DFT (PBE) predicts that TiNbGe2 in Cmmm has a density of states within about 0.4 eV of the Fermi energy of 0.585 states/eV per atom.